We ran DFT-PBEsol on Y2RuNiZn (space group Imm2, orthorhombic) ((001) in-plane biaxial strain of -1%) and found that its volume per atom is 18.4 A^3/atom.
We ran DFT-PBEsol on BaLaCoO4 (space group I4mm) and found that its lowest q = 0 optical phonon frequency ν_opt (minus sign if imaginary) is 98.34 cm⁻¹.